DFT results

* BaSr3O4 (Pm-3m, #221): r²SCAN, without spin-orbit coupling, over all directions conduction-band effective mass 0.52 m_e
* CaY2O4 (Fd-3m, #227): r²SCAN+rVV10 conduction-band effective mass 0.71 m_e
* Bi3TaO7 (C2221, #20): HSE06 with spin-orbit coupling where it matters, over all directions conduction-band effective mass 1.69 m_e
* Cs2AgBiCl6 double perovskite (Fm-3m, #225): r²SCAN, over all directions conduction-band effective mass 0.40 m_e
* Mg2GaAsN4 (Pmn21, #31): r2SCAN conduction-band effective mass 0.25 m_e
* Sn3WO6 (C2/c, #15): HSE06 with spin-orbit coupling where it matters, over all directions conduction-band effective mass 1.22 m_e
* Mg2Ge3O8 (C2/m, #12): HSE06 with spin-orbit coupling where it matters, over all directions conduction-band effective mass 0.35 m_e
* BaCaTi2O6 (P4/mmm, #123): HSE06 with spin-orbit coupling where it matters, over all directions conduction-band effective mass 0.70 m_e
* PbB2Se4 (I422, #97): r²SCAN, without spin-orbit coupling, over all directions conduction-band effective mass 0.65 m_e
* TiNF (Pmmn, #59): r2SCAN conduction-band effective mass 0.81 m_e
* ferroelectric SrBi2Ta2O9: r²SCAN+rVV10 conduction-band effective mass 0.55 m_e
* Be2Sn2As3P (C2, #5): r²SCAN+rVV10, without spin-orbit coupling, over all directions conduction-band effective mass 0.33 m_e